Simulation summary

orthorhombic IrTi6C4 (Cmcm) / r²SCAN / Bader partial charge averaged over Ti sites: 1.63 e / Bader partial charge averaged over Ir sites: -2.13 e / Bader partial charge averaged over C sites: -1.92 e
tetragonal WVCa2O6 (I4/m) / r2SCAN+U / Bader partial charge averaged over Ca sites: 1.62 e / Bader partial charge averaged over V sites: 1.98 e / Bader partial charge averaged over W sites: 2.83 e / Bader partial charge averaged over O sites: -1.34 e
monoclinic ThCe2Na3S6 (C2/m) / r²SCAN / Bader partial charge averaged over Na sites: 0.87 e / Bader partial charge averaged over Ce sites: 1.78 e / Bader partial charge averaged over Th sites: 2.28 e / Bader partial charge averaged over S sites: -1.41 e
rhombohedral CsAtO3 (R3m) / r²SCAN / Bader partial charge averaged over Cs sites: 0.86 e / Bader partial charge averaged over At sites: 2.66 e / Bader partial charge averaged over O sites: -1.17 e
monoclinic Al3CoSc6 (P2_1/m) / r²SCAN / Bader partial charge averaged over Sc sites: 1.24 e / Bader partial charge averaged over Co sites: -2.33 e / Bader partial charge averaged over Al sites: -1.69 e
orthorhombic TlNa2Br5 (Cmcm) / r2SCAN+rVV10 / Bader partial charge averaged over Na sites: 0.88 e / Bader partial charge averaged over Tl sites: 1.15 e / Bader partial charge averaged over Br sites: -0.58 e
orthorhombic InSc2Y (Immm) / r²SCAN / Bader partial charge averaged over In sites: -2.14 e
tetragonal Rh2NiW (I4/mmm) / r²SCAN / Bader partial charge averaged over W sites: 1.04 e / Bader partial charge averaged over Ni sites: -0.06 e / Bader partial charge averaged over Rh sites: -0.49 e
rhombohedral ordered K0.5Na0.5Br (R-3m) / r2SCAN+rVV10 / Bader partial charge averaged over K sites: 0.83 e / Bader partial charge averaged over Na sites: 0.88 e / Bader partial charge averaged over Br sites: -0.85 e
rhombohedral Cs3B12Cl12I (R-3m) / r²SCAN / Bader partial charge averaged over Cs sites: 0.90 e / Bader partial charge averaged over B sites: 0.57 e / Bader partial charge averaged over I sites: -0.83 e / Bader partial charge averaged over Cl sites: -0.73 e
cubic SnPtNi2 (Fm-3m) / r²SCAN / Bader partial charge averaged over Ni sites: 0.03 e / Bader partial charge averaged over Pt sites: -0.78 e / Bader partial charge averaged over Sn sites: 0.71 e
BaInGa2 (Pnma) / r²SCAN / Bader partial charge averaged over Ba sites: 1.22 e / Bader partial charge averaged over In sites: -0.14 e / Bader partial charge averaged over Ga sites: -0.54 e
trigonal BiLiRbF6 (P-31c) / r²SCAN / Bader partial charge averaged over Rb sites: 0.94 e / Bader partial charge averaged over Li sites: 0.92 e / Bader partial charge averaged over Bi sites: 2.53 e / Bader partial charge averaged over F sites: -0.73 e
monoclinic MgBi4S7 (Cm) / r2SCAN+rVV10 / Bader partial charge averaged over Bi sites: 1.37 e / Bader partial charge averaged over Mg sites: 1.70 e / Bader partial charge averaged over S sites: -1.03 e
orthorhombic Ga2RhSr (Cmcm) / r²SCAN / Bader partial charge averaged over Sr sites: 1.36 e / Bader partial charge averaged over Rh sites: -1.20 e / Bader partial charge averaged over Ga sites: -0.08 e
cubic InRhCoZr (F-43m) / r²SCAN / Bader partial charge averaged over Zr sites: 1.58 e / Bader partial charge averaged over Co sites: -0.44 e / Bader partial charge averaged over Rh sites: -1.33 e / Bader partial charge averaged over In sites: 0.18 e
rhombohedral RuIn3K3O8 (R-3m) / r²SCAN / Bader partial charge averaged over K sites: 0.84 e / Bader partial charge averaged over In sites: 1.89 e / Bader partial charge averaged over Ru sites: 1.81 e / Bader partial charge averaged over O sites: -1.25 e
VCoNi (Cmcm) / r²SCAN / Bader partial charge averaged over V sites: 1.05 e / Bader partial charge averaged over Co sites: -0.59 e / Bader partial charge averaged over Ni sites: -0.46 e
monoclinic PuBiK2Se4 (P2/m) / r2SCAN+rVV10 / Bader partial charge averaged over K sites: 0.80 e / Bader partial charge averaged over Bi sites: 1.20 e / Bader partial charge averaged over Pu sites: 1.74 e / Bader partial charge averaged over Se sites: -1.13 e
monoclinic Y4N2S3 (C2/m) / r²SCAN / Bader partial charge averaged over Y sites: 2.01 e / Bader partial charge averaged over N sites: -1.84 e / Bader partial charge averaged over S sites: -1.45 e
orthorhombic Ga8Mg3La3 (Immm) / r²SCAN / Bader partial charge averaged over La sites: 1.31 e / Bader partial charge averaged over Mg sites: 1.13 e / Bader partial charge averaged over Ga sites: -0.92 e
monoclinic Mo2VTe6 (C2/m) / r2SCAN+rVV10 / Bader partial charge averaged over V sites: 1.11 e / Bader partial charge averaged over Mo sites: 0.65 e / Bader partial charge averaged over Te sites: -0.40 e
rhombohedral Co3Ni3S8 (R-3m) / r²SCAN / Bader partial charge averaged over Ni sites: 0.60 e / Bader partial charge averaged over Co sites: 0.77 e / Bader partial charge averaged over S sites: -0.51 e
LaMo3(BO3)4 (R32) / r2SCAN+U / Bader partial charge averaged over La sites: 2.27 e / Bader partial charge averaged over Mo sites: 2.06 e / Bader partial charge averaged over B sites: 2.42 e / Bader partial charge averaged over O sites: -1.51 e
tetragonal InAgSrF6 (P4_2nm) / r²SCAN / Bader partial charge averaged over Ag sites: 0.80 e / Bader partial charge averaged over Sr sites: 1.74 e / Bader partial charge averaged over In sites: 2.20 e / Bader partial charge averaged over F sites: -0.79 e
NdNiO3 (Pnma) / r2SCAN+U / Bader partial charge averaged over Nd sites: 2.22 e / Bader partial charge averaged over Ni sites: 1.44 e / Bader partial charge averaged over O sites: -1.22 e
cubic Zn3CaK4F12 (Im-3m) / r²SCAN / Bader partial charge averaged over K sites: 0.90 e / Bader partial charge averaged over Ca sites: 1.64 e / Bader partial charge averaged over Zn sites: 1.51 e / Bader partial charge averaged over F sites: -0.82 e
Ti3Nb2In (P4/mmm) / r²SCAN / Bader partial charge averaged over Ti sites: 0.80 e / Bader partial charge averaged over Nb sites: -0.73 e / Bader partial charge averaged over In sites: -0.94 e
monoclinic ordered Hf0.4Zr0.6 (C2/c) / r²SCAN / Bader partial charge averaged over Hf sites: -0.50 e / Bader partial charge averaged over Zr sites: 0.33 e
In2Rh2O7 (Fd-3m) / r²SCAN / Bader partial charge averaged over In sites: 1.97 e / Bader partial charge averaged over Rh sites: 1.69 e / Bader partial charge averaged over O sites: -1.05 e
La2Cu2SnSi (P-6m2) / r²SCAN / Bader partial charge averaged over La sites: 1.55 e / Bader partial charge averaged over Cu sites: -0.48 e / Bader partial charge averaged over Sn sites: -0.96 e / Bader partial charge averaged over Si sites: -1.18 e
triclinic C26H29HgNO3 (P1) / r2SCAN+rVV10 / Bader partial charge averaged over N sites: -1.08 e / Bader partial charge averaged over H sites: 0.03 e / Bader partial charge averaged over Hg sites: 0.58 e / Bader partial charge averaged over C sites: 0.12 e / Bader partial charge averaged over O sites: -1.14 e